{"compound": "OH-covered amorphous SiO₂ (4.1 nm⁻²)", "system": "etch step (*O)3Si(OH) + HF(g) → (*O)2SiF(OH) + *OH (HF breaking the Si-O back bond, with a neighbouring group of the surface as the proton's relay), at a site where one Si atom starts bonded to O at 1.60, O at 1.63, O at 1.64, O at 1.64 Å, 1.45 nm² cell", "method": "rev-vdW-DF2//r²SCAN+rVV10", "remark": "r2SCAN+rVV10 missed its lab check on barriers; a higher saddle may lie on the way; a lower path may exist; one patch of a glass that a learned potential made; one site of one small amorphous model; the saddle covers only a later part of the step; the surface is metastable, as it has a lower form", "activation energy from the adsorbed state [eV]": 2.26, "energy of the transition state relative to the isolated reactants [eV]": 1.71}
{"compound": "Si(111), with one H on each top Si atom", "system": "etch step (*Si)3SiH + H2O(g) + NH3(g) → (*Si)3Si(OH) + H2(g) + NH3(g) (H2O replacing H, with NH3 as the proton's relay), 1.15 nm² cell", "method": "RPBE//r²SCAN+rVV10", "remark": "r2SCAN+rVV10 missed its lab check on barriers; a higher saddle may lie on the way; the saddle covers only part of the step", "activation energy from the adsorbed state [eV]": 1.06, "energy of the transition state relative to the isolated reactants [eV]": 1.04, "barrier for the reverse step, starting from the adsorbed products [eV]": 1.42}